r²SCAN+rVV10 run on YRhO3 [Pnma], (100) surface (remark: about 1.1 eV less on a face of like energy) finished: semilocal electron affinity = 3.71 eV, semilocal ionisation energy = 4.91 eV
r²SCAN+rVV10 run on InAl2Sb3 [Cc], (010) surface finished: ionization potential = 4.97 eV
PBEsol run on Pt3Bi4Te2 [P31m] finished: shear modulus = 19 GPa, Young's modulus = 52 GPa
r2SCAN run on GdOs2Al2B [P4/mmm] finished: shear modulus = 107 GPa, Young's modulus = 265 GPa